compound & symmetry & method & room-temperature resistivity [μΩ·cm] \\
\hline
Pt2TaZn & Pmm2, no. 25 & r2SCAN meta-GGA & 30.6 \\
GaRu2Sc3 & P4/mmm, no. 123 & r2SCAN meta-GGA & 10.5 \\